Simulation summary

Si(100)-(2×1), with one H on each dimer atom, etch step (*Si)2(*SiH)SnH + HCl(g) → (*Si)2SnHCl + *SiH2 (HCl breaking the Sn-Si dimer bond; Sn in place of the reacting Si atom), 1.18 nm² cell | transition-state theory on r2SCAN+rVV10 (remark: this method missed its lab check on barriers) | log10 of the rate of crossing the barrier in s⁻¹ (from the gas at 1 Torr, per free site, 25 °C): -13.4 | log10 of the rate of crossing the barrier in s⁻¹ (from the gas at 1 Torr, per free site, 250 °C): -6.2 | log10 of the rate of crossing the barrier in s⁻¹ (from the gas at 1 Torr, per free site, 600 °C): -2.3 | log10 of the rate constant of crossing the barrier in s⁻¹ (from the adsorbed state, 25 °C): -6.9
amorphous SiO2 (4.1 F nm⁻²), ligand transfer F* + Al(CH3)3 → CH3* + AlF(CH3)2, which hands CH3 to a top Si atom (originally bonded to 3 O and 1 F), 1.45 nm^2 surface supercell | transition-state theory on ωB97M-V//r2SCAN+rVV10 with a CCSD(T) cluster correction (remark: r2SCAN+rVV10 missed its lab check on barriers; one patch of a glass that a learned potential made) | log10 of the rate of crossing the barrier in s⁻¹ (from the gas at 1 Torr, per free site, 150 °C): -6.4 | log10 of the rate of crossing the barrier in s⁻¹ (from the gas at 1 Torr, per free site, 250 °C): -5.4 | log10 of the rate of crossing the barrier in s⁻¹ (from the gas at 1 Torr, per free site, 350 °C): -4.6 | log10 of the rate constant of crossing the barrier in s⁻¹ (from the adsorbed state, 150 °C): -1.4 | log10 of the rate constant of crossing the barrier in s⁻¹ (from the adsorbed state, 250 °C): 0.9 | log10 of the rate constant of crossing the barrier in s⁻¹ (from the adsorbed state, 350 °C): 2.4
clean Ge-terminated Si(001)-(2×1) (three Ge layers), reaction PH3(g) → PH2* + H* (dissociative adsorption) at the two atoms of one dimer (bare Ge and bare Ge), periodic surface cell, 2.36 nm² | transition-state theory on rev-vdW-DF2//r2SCAN+rVV10 (remark: r2SCAN+rVV10 missed its lab check on barriers) | log10 of the rate of crossing the barrier in s⁻¹ (from the gas at 1 Torr, per free site, 400 °C): 1.0 | log10 of the rate of crossing the barrier in s⁻¹ (from the gas at 1 Torr, per free site, 600 °C): 1.4 | log10 of the rate of crossing the barrier in s⁻¹ (from the gas at 1 Torr, per free site, 800 °C): 1.6 | log10 of the rate of crossing the barrier in s⁻¹ (from the gas at 1 Torr, per free site, 1000 °C): 1.8 | log10 of the rate constant of crossing the barrier in s⁻¹ (from the adsorbed state, 400 °C): 5.7 | log10 of the rate constant of crossing the barrier in s⁻¹ (from the adsorbed state, 600 °C): 7.2
hydroxylated anatase TiO2(001), with 4.7 terminal OH per nm², etch step HBr(g) → Br (on 1 Ti) + H (on 1 O) (HBr splitting its H-Br bond, starting over Ti and O), 1.28 nm² cell | transition-state theory on RPBE//r2SCAN+rVV10 (remark: not checked against measurements) | log10 of the rate of crossing the barrier in s⁻¹ (from the gas at 1 Torr, per free site, 25 °C): -3.6 | log10 of the rate of crossing the barrier in s⁻¹ (from the gas at 1 Torr, per free site, 250 °C): -0.9 | log10 of the rate of crossing the barrier in s⁻¹ (from the gas at 1 Torr, per free site, 600 °C): 0.7